At the r²SCAN+rVV10 level, an S atom (bonded to 3 O and C) of intact adsorbed MeSO3H on bare W(110) slab (coverage 0.88 × 10¹⁴ cm⁻²) (remark: at best metastable, as a reacted form is lower) shows a smallest bonded S–O distance of 1.42 Å, a S-O bond length (max) of 1.55 Å, a r(S-C) of 1.76 Å and a vertical distance above the highest heavy atom of the adsorbate-free surface of 3.5 Å.